Crystal & Symmetry & System & Theory & Theoretical Eg (direct) [eV] \\
\hline
rhombohedral Be3CdS3Se & R3m, #160 & constrained to the Be3ZnS3Se lattice & HSE06 & 2.401 \\